Calculated properties

[r²SCAN] Ca2ScIn3O8 (Cm, No. 8): electron band mass = 0.37 m₀
[HSE] SiC (silicon carbide) (R3m, No. 160): electron band mass = 0.33 m₀; vs lab value: SiC (alpha, wurtzite, P63mc): electron mass = 0.6 m_e (300 K)